First-principles data

At the hybrid DFT (HSE06) level, a substitutional fluorine impurity at the oxygen site (F_O) in CaAl₂SiO₆ (space group Cc) (4a site at (0.37, 0.22, 0.08)) shows a (-1/+1) CTL above the VBM of 5.50 eV and a (-1/+1) CTL below the CBM of 1.14 eV.
At the hybrid DFT (HSE06) level, interstitial Cu in triclinic WO3 (space group P-1) (remark: further charges may be stable) shows a (+2/+3) CTL above the VBM of 0.18 eV, a (+2/+3) CTL below the CBM of 2.79 eV, a (+1/+2) CTL above the VBM of 2.22 eV and a (+1/+2) CTL below the CBM of 0.75 eV.